With PET-OMat-S (machine-learned potential), we obtain for Zr₄SiC₂S (No. 187) an arithmetic mean of the Voigt and Reuss shear moduli of 91.91 GPa, a Young's modulus E in the Hill approximation of 229.2 GPa, a C11 of 255.7 GPa, a C12 of 87.36 GPa, a C13 of 103.4 GPa and a C33 of 261.6 GPa.
Calculations on TiWS₂Te₂ (No. 187) (+1% [112̄0] uniaxial strain) with r2SCAN+rVV10 yield a maximum atom-resolved spin moment of 0.097 μB, a strain energy Es of 0.920 meV per atom and a uniaxial stress (+ tensile, − compressive) of 1.351 GPa.
Calculations on RbTlIn₂Se₂ (No. 2) with PET-MAD-S 1.6 (machine-learned potential) yield an enthalpy of formation of -0.74 eV per atom.
Calculations on PbSi₅ (No. 12) with DFT-HSE06 (remark: doubtful) yield a me* of 0.24 m₀.